formula & symmetry & system & theory & result \\
\hline
Sc5Mg2Rh2Pt & P4/mbm & - & r2SCAN meta-GGA & interband ε2 (0.5 eV) 71; interband ε2 (0.75 eV) 44; interband ε2 (1 eV) 36; interband ε2 (1.25 eV) 32; interband ε2 (1.5 eV) 23; interband ε2 (2 eV) 15 \\
Sr2RhIr2 & Immm & 193Ir Mössbauer spectrum & r2SCAN meta-GGA & isomer shift against Ir metal (Ir) 2.28 mm/s \\
Ba3InSn2O9 & P-3m1 & - & r2SCAN meta-GGA & states at the Fermi level 0.44 per eV per atom \\
LaRh$_3$Sn$_2$ & No. 183 & - & r2SCAN meta-GGA & mean Bader charge (La) 1.53 e; mean Bader charge (Rh) -0.78 e; mean Bader charge (Sn) 0.40 e \\
O$_7$P$_2$Ti & No. 4 & - & r2SCAN meta-GGA & nearest neighbours (P–O) 1.51 Å; nearest neighbours (Ti–O) 1.91 Å \\
Nb4InB2S & P-6m2 & - & r2SCAN meta-GGA & mean Bader charge (Nb) 1.26 e; mean Bader charge (In) -0.53 e; mean Bader charge (B) -1.64 e; mean Bader charge (S) -1.24 e \\
PdCu4 & P42/m & - & r2SCAN meta-GGA & nearest neighbours (Cu–Cu) 2.52 Å; nearest neighbours (Pd–Cu) 2.55 Å \\
LaRu & Pnma & - & r2SCAN meta-GGA & resistivity times mean free path along worst axis 58.4 ×10⁻¹⁶ Ω m² \\
RuSc$_2$Y & No. 71 & - & r2SCAN meta-GGA & plasma frequency 3.44 eV; rms Fermi velocity 3.36 ×10⁵ m/s; resistivity times mean free path 14.8 ×10⁻¹⁶ Ω m²; lowest plasma frequency 2.69 eV; highest plasma frequency 3.79 eV; resistivity times mean free path along best axis 12.0 ×10⁻¹⁶ Ω m² \\
MgMnPt$_2$ & No. 123 & - & r2SCAN meta-GGA & formation energy -0.8 eV per atom \\
KS$_4$SbSr & No. 11 & - & r2SCAN+rVV10 & quadrupole coupling size (Sr) 26.8 MHz; highest NQR line (Sr) 4.09 MHz; field gradient Vzz (Sb) -2.81 ×10²¹ V/m²; field gradient's asymmetry (Sb) 0.45; quadrupole coupling size (Sb) 36.9 MHz; highest NQR line (Sb) 10.7 MHz \\
BiO$_6$SnTa & No. 163 & - & r2SCAN meta-GGA & electron effective mass 0.48 electron masses \\